Simulation summary

HSE06 hybrid DFT predicts that a Ge vacancy near the interface of SiO2 on Si0.75Ge0.25(110) strained to Si (2.9 Å into the Si0.75Ge0.25 from interface 1, at a site bonded to 1 Ge + 3 Si) (remark: one site in one model; the defect moves or rebonds away from this site) has a net spin moment (charge state +2) of 0.00 μB and a shortest distance across the vacancy, Si-Ge (charge state +2) of 2.46 Å.
HSE06 hybrid DFT gives the Si3≡C• center with its central C replaced by Sb near the polar-face 4H-SiC/SiO$_{2}$ interface (interface 2 (SiO$_{2}$ on the carbon face, (000$\bar{1}$), of 4H-SiC), 1.0 Å into the 4H-SiC) (remark: one site in one model; its depth differs with its charge) a net spin moment (charge state +2) of 0.00 μB, a length of the Sb atom's shortest bond, to Si (charge state +2) of 2.517 Å and an intrinsic atomic orbital (IAO) charge of the Sb atom (charge state +2) of 0.47 e.
HSE06 hybrid DFT predicts that P on Si's site with added H near the interface of HfO2 on Si(001) (3.1 Å into the Si from interface 1, the upper (001) face of Si against HfO2) (remark: one site in one model; its depth differs with its charge) has a net spin moment (charge state +1) of 1 μB and a largest Hirshfeld spin of one atom, on Si (charge state +1) of 0.42 μB.
HSE06 hybrid DFT gives oxygen vacancy near the SiO$_{2}$/GaN(1$\bar{1}$00) interface (within a-SiO$_{2}$, 3.9 Å beyond interface 1, first shell of 2 Si) (remark: one site in one model) a net spin moment (charge state +1) of 1 μB, a shortest distance across the vacancy, Si-Si (charge state +1) of 2.70 Å and a largest Hirshfeld spin of one atom, on Si (charge state +1) of 0.30 μB.